BaPdP in I4_1md, (100) slab, 8.7-Å-thick slab | TM (remark: doubtful: it includes the strain energy of another functional's geometry) | surface energy: 0.94 J/m2
AgCu3In in P-1, neutral missing copper atom (v_Cu) (site 1 of 4), cell size N_atoms = 30 | DFT-PBEsol | density of states within about 0.4 eV of the Fermi level: 0.306 states/eV per atom
NpAl2 in Fd-3m, substitutional strontium on the neptunium site (Sr_Np), x_Sr = 25% | DFT (r2SCAN) | density of states within about 0.4 eV of the Fermi level: 0.644 states/eV per atom | spin polarisation near the Fermi level: 31.55 % | net spin moment of the cell: 13.32 μB | largest spin moment on one atom: 4.053 μB
Ta2Rh5Ni in Pbam, Pt substituting for Ni, 1 in 4 | hybrid DFT (HSE06) | density of states within about 0.4 eV of the Fermi level: 0.461 states/eV per atom